First-principles data

4H-silicon carbide, Be incorporated on the C sublattice (Be(C)), substitutional site 2a, coordination number 4 with Si ligands, mean bond length at the site 1.89 Å / DFT (r2SCAN) (remark: the spin is unsure) / Be local moment for q = 0 (PAW sphere) 0.41 μB / Be local moment for q = -1 (PAW sphere) 0.22 μB